DFT results

rev-vdW-DF2 gives Cu(CH3N(CH3)CH2C(CH3)O) adsorbed on Al-terminated θ-CuAl2(001) a d_Cu–N of the adsorbed species of 2.00 Å and a d_max(C-N) within the adsorbate of 1.49 Å.